At the HSE06 on r2SCAN+rVV10 geometries level, gallium-doped Al0.75Sc0.25N, hexagonal BN-like polymorph with planarity enforced, 8.33% cation-site doping (in-plane cell vectors of the wurtzite phase's (0001) plane scaled by +2% biaxial strain, one special quasi-random Al32Sc12Ga4N48 cell) (remark: not checked against measurements) shows an energy relative to the wurtzite film of 181.6 meV per formula unit. According to DFT-PBEsol, lutetium-doped AlN, hexagonal BN-like polymorph with planarity enforced, 33.3% cation-site doping (in-plane cell vectors of the wurtzite phase's (0001) plane scaled by +2% biaxial strain, one special quasi-random Al32Lu16N48 cell) (remark: not checked against measurements) has an energy relative to the wurtzite film of 168.1 meV per formula unit. According to HSE06 on r2SCAN+rVV10 geometries, gadolinium-doped AlN, hexagonal BN-like polymorph with planarity enforced, 8.33% cation-site doping (in-plane cell vectors of the wurtzite phase's (0001) plane scaled by -2% biaxial strain, one special quasi-random Al44Gd4N48 cell) (remark: not checked against measurements) has an energy relative to the wurtzite film of 574.5 meV per formula unit. At the DFT (LDA) level, Mg-Ta co-doped h-BN-like AlN (16.7% Mg, 8.33% Ta of cation sites), constrained to be planar (in-plane cell vectors of the wurtzite phase's (0001) plane scaled by -2% biaxial strain, one special quasi-random Al36Mg8Ta4N48 cell) (remark: not checked against measurements) shows an energy relative to the wurtzite film of 444.2 meV per formula unit.